Calculated properties

Mg4B6O12S (space group I-43m) by HSE -> calculated bandgap energy 7.29 eV